Simulation summary

[rev-vdW-DF2] CCHCHCCO* dissociation into CCHCHC* and CO* on Rh(211): C-C distance in the transition state (breaking bond) = 1.67 Å, magnitude of the transition state's imaginary frequency (rigid slab) = 336 cm-1, net Bader charge on the adsorbate in the transition state = -0.91 e, zero-point correction to the forward barrier = -0.07 eV